Calculated properties

At the PBE level, ordered Bi2Se0.5S2Te0.5 (#8) (remark: doubtful: it includes the strain energy of another functional's geometry) shows a mixing energy relative to Bi4Se5Te and Bi4S5Te in the C2/m structure of 1.790 meV per atom.

According to PBE, Bi4Se2S3Te (Cm) (remark: doubtful: it includes the strain energy of another functional's geometry) has a mixing energy relative to Bi4Se5Te and Bi4S5Te in the C2/m structure of 0.732 meV per atom.

According to revTPSS, ordered Bi2Se1.5STe0.5 (#8) (remark: doubtful: it includes the strain energy of another functional's geometry) has a mixing energy relative to Bi4Se5Te and Bi4S5Te in the C2/m structure of 2.638 meV per atom.